DFT results

| formula | symmetry | system | method | remark | surface energy [J/m2] |
|---|---|---|---|---|---|
| Lu-Au-In compound LuAuIn | P-62m | (10-10) face, slab thickness = 13.3 Å | PBEsol | - | 1.43 |
| Ag-Cu compound Ag<sub>2</sub>Cu<sub>7</sub> | R-3 | (11-20) face, slab thickness = 9.1 Å | EAM (force field) | - | 1.19 |
| CsF<sub>2</sub> (cesium fluoride) | I4/mmm | (001) face, slab thickness = 10.7 Å | r2SCAN | - | 0.20 |
| HgZnO<sub>2</sub> (mercury zinc oxide) | R-3m | (11-20) face, slab thickness = 6.4 Å | r2SCAN+D4 | - | 0.63 |
| Sr<sub>2</sub>CuGe<sub>2</sub> (strontium copper germanide) | C2/m | (001) face, slab thickness = 9.9 Å | PBEsol | - | 0.83 |
| AlN | P42/mnm | (110) surface, 5.6 Å film | PBEsol | - | 2.47 |
| Hf<sub>2</sub>CoN<sub>2</sub> (hafnium cobalt nitride) | I4/mmm | (001) face, slab thickness = 17.4 Å | LDA | doubtful: it includes the strain energy of another functional's geometry | 1.97 |
| (001) pyrite-type GeN<sub>2</sub> surface | Pa-3 | slab thickness = 9.4 Å | r2SCAN | - | 1.89 |
| Sr-Ir-Cu-Ga compound SrIr<sub>2</sub>CuGa<sub>4</sub> | R-3m | (11-20) face, slab thickness = 4.2 Å | PBEsol | - | 1.14 |
| Fe4Co3Pd | I4/mmm | (100) surface, 3.8 Å film | HISS | doubtful: it includes the strain energy of another functional's geometry | 1.87 |
| CaPt<sub>3</sub>Si (calcium platinum silicide) | I4mm | (100) face, slab thickness = 8.0 Å | r2SCAN+SOC | doubtful: it includes the strain energy of another functional's geometry | 1.48 |
| LiZnPO4 | I-4 | (100) surface, 9.5 Å film | MACE-MPA-0 (machine-learned potential) | - | 0.63 |
| NaMg2AlS4 | I-42m | (100) surface, 6.0 Å film | HISS | doubtful: it includes the strain energy of another functional's geometry | 0.76 |
| (100) GaAl<sub>4</sub>P<sub>4</sub>As surface | Imm2 | slab thickness = 7.8 Å | HSE06 | - | 0.91 |
| Hf-Pd-In compound HfPd<sub>5</sub>In<sub>4</sub> | P4/mmm | (110) face, slab thickness = 9.4 Å | vdW-DF3-opt1 | doubtful: it includes the strain energy of another functional's geometry | 1.11 |
| CoCuSn4 | R-3m | (11-20) surface, 6.6 Å film | r2SCAN | - | 0.76 |